Task: estimate the LAK with a full core hole on r2SCAN geometries result for an O atom (neighbours Ga at 2.01 Å (which has 5 O), In at 2.11 Å (5 O), In at 2.17 Å (6 O); 2.05 Å from the defect) at an O vacancy (charge +2; the missing O was bonded to 3 In and 1 Ga; nearest metals In at 2.0 Å, In at 2.2 Å, Ga at 2.8 Å, In at 2.8 Å and In at 3.5 Å) in amorphous InGaZnO4 (cooled at 270 K/ps) (1 eV broadening, energy scale calibrated to ZnO's measured peak) (remark: not checked against measurements; a learned potential made the glass; the structure isn't a minimum in HSE06; includes a lasting rearrangement of the glass).
Answer: O K-edge absorption cross section at the 1st of 3 peaks 0.92 Mb, maximum cross-section σ_max of O K-edge absorption peak 2 of 3 0.60 Mb and σ_abs at the 3rd of 3 O K-edge peaks 0.40 Mb